Computed values

PBEsol predicts that In2Ga3AlSb6 (Pmm2, No. 25) (biaxial ε∥ = -2.4%, (100) plane) has a calculated bandgap energy of 0.0 eV.